DFT results

compound & symmetry & case & theory & result \\
\hline
Ta4VMoC4 & P-1 & Zr replacing Ta (Zr_Ta) (site 2 of 2), 1 in 12 & r²SCAN & lattice constant a 3.116 Å; lattice constant b 5.404 Å; lattice constant c 7.525 Å; mean distance from the doped site to its 3 nearest neighbours 2.210 Å; change in volume per atom 1.164 % \\
Ba2Bi & I4/mmm & - & r²SCAN & lattice constant a 5.314 Å; lattice constant c 19.26 Å; density 5.905 g/cm³; mean distance to the nearest neighbour 3.626 Å; shortest distance between two atoms 3.586 Å \\